Simulation summary

With r2SCAN+rVV10 on rescaled r2SCAN geometries, we obtain for a C interstitial in MoP (molybdenum phosphide) in P-6m2, No. 187 (ground-state site, C source: CH4, by-product: H2) (remark: not checked against measurements) a dissolution energy neglecting zero-point vibrations of 5.16 eV and a heat of solution with the ZPE correction calculated in r2SCAN of 4.59 eV.
With r2SCAN, we obtain for an In substitutional on Mo in Mo3Al in Pm-3n, No. 223 (remark: not checked against measurements) a solution energy of In relative to bulk In and bulk Mo of 2.32 eV.
Calculations on a vanadium substitutional on Si in NbSi2 (niobium disilicide) in P6_222, No. 180 (chemical-potential range limited by precipitation of the pure elements or by vacancies forming spontaneously, without other compounds as competing phases) with optB86b-vdW on r2SCAN geometries (remark: not checked against measurements) yield a defect formation energy of dissolved V, Nb-rich chemical potentials, bulk V reference of 0.73 eV and a defect formation energy of dissolved V, Si-rich chemical potentials, bulk V reference of 1.53 eV.
Calculations on an Os substitutional on O in IrO2 (iridium oxide) in P4_2/mnm, No. 136 with r2SCAN (remark: not checked against measurements) yield a defect formation energy of dissolved Os, chemical potentials set by bulk Os and O2 of 7.31 eV.
With r2SCAN, we obtain for a Sn substitutional on C in TaC (tantalum carbide) in Fm-3m, No. 225 (chemical-potential range limited by precipitation of the pure elements or by vacancies forming spontaneously, without other compounds as competing phases) (remark: not checked against measurements) a defect formation energy of dissolved Sn, Ta-rich chemical potentials, bulk Sn reference of 8.17 eV and a defect formation energy of dissolved Sn, C-rich chemical potentials, bulk Sn reference of 8.80 eV.
With optB86b-vdW on r2SCAN geometries, we obtain for a Be substitutional on Ni in NiAl (nickel monoaluminide) in Pm-3m, No. 221 (chemical-potential range limited by precipitation of the pure elements or by vacancies forming spontaneously, without other compounds as competing phases) (remark: not checked against measurements) a defect formation energy of dissolved Be, Ni-rich chemical potentials, bulk Be reference of 1.40 eV and a defect formation energy of dissolved Be, Al-rich chemical potentials, bulk Be reference of 0.34 eV.
With r2SCAN, we obtain for Ga on Al's site in TiAlN2 in I41/amd (an ordered alloy) (remark: not checked against measurements) a solution energy of Ga relative to bulk Ga and bulk Al of 2.75 eV.
Calculations on Fe on Al's site in Ni2Al3 in P-3m1 (the lowest of the inequivalent sites) with r2SCAN (remark: not checked against measurements) yield a solution energy of Fe relative to bulk Fe and bulk Al of 1.66 eV.
Calculations on Al on Hf's site in HfB2 in P6/mmm with r2SCAN (remark: not checked against measurements; may not be converged with the cell's size) yield a solution energy of Al relative to bulk Al and bulk Hf of 3.62 eV.
Calculations on Mo interstitial in a-ZrSiO4 (charge state q = +4, electron chemical potential at midgap, average over the cells' most stable sites) with HSE06 on r2SCAN geometries (remark: not checked against measurements; a learned potential made the glass) yield a solution energy relative to a free Mo atom of -4.36 eV.
Calculations on an extra Ga atom in amorphous WN (relaxed from the largest voids, mean over sites) with PBEsol on r2SCAN geometries (remark: not checked against measurements; a learned potential made the glass; the glass settled further at some sites; an estimate, as the glass settled further at some sites) yield a solution energy with respect to elemental bulk Ga of 0.62 eV.
With PBEsol on r2SCAN geometries, we obtain for an extra Hf atom in amorphous NbN (relaxed from the largest voids, mean over sites) (remark: not checked against measurements; a learned potential made the glass) a solution energy with respect to elemental bulk Hf of -1.80 eV.